| Compound | Symmetry | System | Theory | Remark | Result |
|---|---|---|---|---|---|
| aluminum nitride (AlN) | - | nearest-neighbor Ca_Al–Ca_Al pair, in its lowest form at each charge | HSE06 | not checked against measurements | relaxation volume ΔV_rel of the -1 charge state, Fermi energy at the valence band edge 24.8 Å³; V_rel (q = -1, EF = CBM) 17.8 Å³; rate of change of the formation energy with equibiaxial tensile strain in (001), charge -1, Fermi level at the top of the valence band -712 meV/%; minimum ∂E_form/∂ε over orientations, uniaxial tension along [100] with lateral relaxation, charge state -1, Fermi level at Ev -261 meV/%; formation energy change per unit tensile strain under [100] uniaxial stress, highest value over orientations, q = -1, EF at the valence band maximum -249 meV/% |
| m-hafnia | - | nearest-neighbor Lu_Hf–W_Hf pair, charge 0, spin 1/2, about C1 symmetry, nucleus: W with 7 O at 1.92 to 2.22 Å, part of the defect and with the most spin | HSE06 | transition-metal guests' couplings missed their lab check; much of the isotropic part may be the PAW potential's error; the PAW potential made test molecules' isotropic parts too large; the orbital term is left out, and may be large; the isotropic part lacks core polarization; in a test radical the isotropic part was over 25% off the all-electron value | smallest-magnitude principal value of A(¹⁸³W) -101 MHz; tungsten-183 principal hyperfine parameter (middle by magnitude) -198 MHz; A(¹⁸³W) principal value (largest in magnitude) -226 MHz |
| gaseous [AlMe2Cl]2 | - | name: chlorodimethylaluminium dimer | binary-encounter-Bethe (BEB) theory on Hartree-Fock orbitals with an ωB97M-V threshold | this method missed its lab check | peak total electron-impact ionisation cross-section 22.9 Å² |
| Si2H6/NiSi2(111) (Si-terminated, Si precoverage 15.6 nm⁻²) | - | 1.15 nm² cell | rev-vdW-DF2 | - | net Bader charge of the adsorbate -0.05 e; ΔΦ_ads -0.08 eV; highest harmonic wavenumber of the adsorbate 2143 cm-1 |
| the reaction cyclo[C(CH2)CHCHCHCH]* + O* → cyclo[C(CH)CHCHCHCH]* + OH* on Rh(100) | - | - | r2SCAN+rVV10//rev-vdW-DF2 | not checked against measurements | ΔEr (each adsorbed species calculated separately) 0.26 eV |
| O_i near the Al2O3/GaN(0001) interface | - | 5.1 Å into the amorphous Al2O3 from interface 2, the N face, (000-1), of GaN against Al2O3, bonded to 2 Al + 1 O at charge 0, bonded to 3 Al at charge -2 | HSE06 | one site in one model | net spin magnetic moment in charge state -2 0.00 Bohr magnetons; shortest interatomic distance from the O atom to a bonded neighbour, Al, charge state -2 1.828 Å; IAO charge of the O atom, charge state -2 -0.89 e |
| (CH3)3CNH2* → (CH3)3CNH* + H* on Mo(110) already carrying 3.6 × 10¹⁴ N(CH3)2/cm² | - | 1.12 nm² cell | harmonic transition-state theory on RPBE//rev-vdW-DF2 | the layer rearranges into a higher form than its reference, and a lower one may exist; may be too fast, as any rise to the separated fragments isn't counted; the reactant is unbound in this method, so this means little | log10(k1/s⁻¹), forward step, T = 200 °C 2.8; log10(k1/s⁻¹), forward step, T = 300 °C 4.6; log10(k1/s⁻¹), forward step, T = 400 °C 5.9 |
| Ni(CO)4 adsorbed on Ni-terminated δ-Ni2Si(100) (axes b < a < c) precovered with 3.8 Cl per nm² | - | 1.05 nm² cell | optB88-vdW//rev-vdW-DF2 | the same calculation in rev-vdW-DF2 missed its lab check on clean surfaces; the layer rearranges into a higher form than its reference, and a lower one may exist; it may split as it lands | adsorption energy E_ads (negative = bound) -2.01 eV |
| gaseous Co(MeCp)(C4H6)⁻ | - | doublet, rearranged, anion of: (butadiene)(methylcyclopentadienyl)cobalt | ωB97X-D3(BJ) | a ground state's spin is unsure | Co Hirshfeld charge 0.04 e; Hirshfeld ρs(Co) 1.18 |
| 4H-silicon carbide | P63mc, no. 186 | nearest-neighbor C_Si–Mg_Si pair, 4H polytype, charge 0, spin 1, on the hexagonal site of Si and the quasi-cubic site of Si, about C1 symmetry, nucleus: Mg with 4 C at 2.09 to 2.21 Å, part of the defect, 3.12 Å from the atom with the most spin | PBEsol on HSE06 geometries | the ground state is unsure; the isotropic part lacks core polarization | ²⁵Mg isotropic hyperfine coupling constant 1.81 MHz; anisotropic ²⁵Mg hyperfine coupling constant b (A∥ = a + 2b) -1.21 MHz |
| Hf(NEtMe)4 adsorbed on fluorinated rutile SnO2(110), with 4.7 terminal F and 4.7 bridging F per nm² | - | coverage 0.58 per nm², intact | RPBE-D3//r2SCAN+rVV10 | not checked against measurements; a lower structure may have been missed; depends on the slab's thickness; at best metastable, as a reacted form is lower in r2SCAN+rVV10 | adsorption energy (negative if bound) -3.22 eV |
| clean InP(001)-2×4 with mixed dimers | - | reaction SbH3(g) → SbH2* + H* (dissociative adsorption; SbH2 goes to the In atom and H to the P atom) at the two atoms of one dimer (bare In and bare P), 2.77 nm² cell | r2SCAN+rVV10 | not checked against measurements | E_ads before reaction (negative = bound) -0.54 eV; product energy relative to the isolated reactants -1.26 eV |
| one Cu adatom on the Al(111) surface biaxially compressed by 3% | - | - | r2SCAN+rVV10 | this method missed its lab check on metal adatoms | adsorption energy relative to the free atom (negative = bound) -2.888 eV |
| the gas-phase ion-pair formation e⁻ + NbEtCl4 → NbCl4⁻ + C2H5⁺ + e⁻ | - | - | CCSD(T)//ωB97X-D3(BJ) | not checked against measurements; some of this molecule's thresholds have a large triples correction | thermochemical threshold Eth(0 K) 7.16 eV |
| In-Ga-Zn oxide (amorphous, 2:3:1 metal atomic ratio) | - | O atom (bonded to 1 In, 2 Ga and 1 Zn; 2.55 Å from the defect) at interstitial H (charge -1; as H on metal; nearest metals In at 2.0 Å, In at 2.0 Å, Ga at 2.6 Å, Zn at 3.2 Å and In at 3.3 Å) | r2SCAN | not checked against measurements; a learned potential made the glass; usually not the lowest form at this charge; without the cell's charged background, about 0.2 eV higher per unit of positive charge; with the core hole its sign may differ | initial-state ΔBE(O 1s) vs. the O mean in the defect-free film 0.84 eV; initial-state contribution to the O 1s binding energy shift, referenced to the same atom with no defect present -0.21 eV |
| amorphous In-Zn mixed oxide with a molar In-to-Zn ratio of 1:3 | - | Zn atom (bonded to 4 O; 3.82 Å from the defect) at an O vacancy (charge +2; the missing O was bonded to 1 In and 3 Zn; nearest metals Zn at 2.3 Å, Zn at 2.3 Å, Zn at 2.5 Å, In at 2.5 Å and Zn at 3.1 Å) | LAK on r2SCAN geometries | such values missed their lab check; a learned potential made the glass; includes a lasting rearrangement of the glass | nuclear quadrupole coupling constant C_Q of ⁶⁷Zn 23.7 MHz |
| GaF3 + CH3SH → Ga(CH3S)F2 + HF (gas-phase protonolysis) | - | - | ωB97M-V//ωB97X-D3(BJ) | - | κ_Eck at 100 °C for the highest-lying TS 1; κ_Eck at 200 °C for the highest-lying TS 1; κ_Eck at 300 °C for the highest-lying TS 1; κ_Eck at 400 °C for the highest-lying TS 1 |
| iridium (Ir) | Fm-3m, no. 225 | antimony atoms randomly occupying iridium lattice sites, 12.0 per 100 lattice sites | r2SCAN on PBEsol geometries | - | g(EF), electronic density of states per atom at the Fermi level 0.85 states/(eV atom) |
| zinc-blende GaAs | F-43m | Ag on Ga's site, charge -1, spin 1/2, about C1 symmetry, nucleus: As with 4 Ga at 2.45 to 2.47 Å, 3.95 Å from the atom with the most spin | DD-PBE0 on HSE06 geometries | sensitive to the k-mesh; rough, as it's sensitive to the k-mesh | arsenic-75 quadrupolar coupling constant CQ -6.48 MHz |
| reaction Rh(CH2CHCH2)* → Rh* + CH2CHCH2* on Al/Rh-terminated RhAl(110) precovered with 3.0 Cl per nm² | - | 1.01 nm² cell | RPBE//rev-vdW-DF2 | this method puts whole depositions too far uphill; the layer rearranges into a higher form than its reference, and a lower one may exist | ΔEr (each adsorbed species calculated separately) 0.31 eV |
| interstitial Na near the interface of amorphous Al2O3 on amorphous InGaZnO4 | - | 1.6 Å into the amorphous InGaZnO4 from interface 1, bonded to 4 O at charge +1 | HSE06 | one site in one model; shallow levels aren't counted | stable defect charge from VBM to CBM of amorphous InGaZnO4 1 e |
| surface reaction SiH2CH3_ads → SiHCH3_ads + H_ads on tetragonal MoSi2(110) terminated by both Mo and Si atoms | - | - | r2SCAN+rVV10//rev-vdW-DF2 | not checked against measurements | ΔEr (each adsorbed species calculated separately) -0.38 eV |
| acid–base equilibrium [Ce(C2H7O7P2)(H2O)7]³⁺ ⇌ H⁺ + [Ce(C2H6O7P2)(H2O)7]²⁺ in aqueous medium | - | ligand, in any protonation state: 1-hydroxyethane-1,1-diphosphonate | ωB97M-V/SMD//B3LYP-D4 with 12 explicit outer waters | this method missed its lab check; the method's mean absolute error on like measurements is 1.6 log units | acidity constant pK_a at 25 °C -4.6; ΔG°_rxn(25 °C) -26.4 kJ mol⁻¹ |
| amorphous In-Ga mixed oxide with a molar In-to-Ga ratio of 1:1 | - | H on metal at an O vacancy holding one H (charge -1; with two electrons trapped on metals) | r2SCAN | such values missed their lab check, which had only other elements; a learned potential made the glass; some sites may ionize in a larger cell; some sites aren't minima in HSE06; some sites include a lasting rearrangement of the glass; most sites are probably less stable than at charge +1 | mean magnitude of the ²H quadrupolar coupling constant C_Q over 33 sites 0.066 MHz; lowest absolute value of C_Q(²H) across 33 sites 0.042 MHz; unsigned quadrupolar coupling C_Q of the ²H nucleus, greatest value among 33 sites 0.093 MHz; variability (1 SD) in the magnitude of the ²H QCC (C_Q) across 33 sites 0.016 MHz; ⟨abs(C_Q)⟩ of ²H over 3 sites bonded to 1 Ga 0.078 MHz; ⟨abs(C_Q)⟩ of ²H over 6 sites bonded to 1 In 0.051 MHz |
| amorphous Ir65Ta35 | - | melt-quenched | LDA on PBEsol geometries | a learned potential made the glass | electronic DOS N(εF) per atom 0.63 states/(eV atom) |
| splitting of adsorbed SiClF into adsorbed SiCl and one fluorine adatom on the silicon-terminated (210) face of HfSi (axis lengths b < c < a) | - | - | harmonic transition-state theory on r2SCAN+rVV10//rev-vdW-DF2 | the same calculation in rev-vdW-DF2 missed its lab check on barriers | log10(k1/s⁻¹), forward step, T = 200 °C 6.7; log10(k1/s⁻¹), forward step, T = 300 °C 7.8; log10(k1/s⁻¹), forward step, T = 400 °C 8.6; log10 of the backward rate constant in site⁻¹ s⁻¹ at 300 °C and unit coverages 6.6 |
| non-crystalline SiO2 having 1.4 free OH groups per nm² of surface | - | one impact of a neutral 5 eV O atom, incident along the normal, on a line that passes 0.34 Å from O 0.6 Å below the top and 1.46 Å from Si 1.2 Å below the top, slab at 0 K | r2SCAN+rVV10 on r2SCAN geometries | not checked against measurements; one trajectory, not a mean; a learned potential made the glass | ΔE_final of the relaxed O-holding slab and everything that left it, at rest, relative to the untouched slab plus free O -2.40 eV |
| amorphous Ga-Zn oxide (Ga:Zn = 5:1) | - | Ga atom (neighbours O at 1.82, 1.82, 1.82 and 1.95 Å; nearest metal Ga at 3.00 Å; 2.41 Å from the defect) at interstitial H (charge +1; as a hydroxyl; nearest metals Ga at 2.4 Å, Ga at 2.4 Å, Ga at 2.4 Å, Ga at 2.5 Å and Ga at 2.9 Å) | LAK ΔSCF on r2SCAN geometries | not checked against measurements; a learned potential made the glass; without the cell's charged background, about 0.2 eV higher per unit of positive charge | Ga 2p BE shift vs. mean Ga BE of the defect-free film 0.47 eV |
| single Na adatom on Si(100)-(2×1), with one OH and one H on each dimer, and every OH on the same side of the row | - | - | PBEsol | the same calculation in r2SCAN+rVV10 missed its lab check on barriers; a lower route may have been missed | Ed (hopping, easiest direction) 0.405 eV; hopping barrier in the direction with the second-lowest diffusion barrier 0.813 eV |
| near-interfacial In_i defect in an a-HfO2/a-InGaZn4O7 stack | - | 6.8 Å into the amorphous InGaZn4O7 from interface 1, bonded to 5 O at charge +3 | HSE06 | one site in one model; shallow levels aren't counted; includes a wider rearrangement of the stack; the defect moves or rebonds away from this site | stable defect charge from VBM to CBM of amorphous InGaZn4O7 3 e |
| unpassivated (110) face of rutile-structured TiO2 | - | ordered monolayer of the phosphonic acid C11H25O3P (R-PO(OH)2 → RPO3H* + H*, R = undecyl, H* on a surface anion), 3.49 molecules per nm², 2 per cell | rev-vdW-DF2 | this kind of calculation missed its lab check; sensitive to the slab's thickness; such tilts were far too large; protons moved, so the layer isn't quite the equation's product | tail tilt ⟨θ⟩ from the surface normal 52 ° |
| the reactant complex of the gas-phase ligand exchange WHCl5 + BH3 → WH2Cl4 + BH2Cl | - | singlet | ωB97M-V//ωB97X-D3(BJ) | not checked against measurements | ΔH_298 with respect to the isolated reactants -33.7 kJ mol⁻¹ |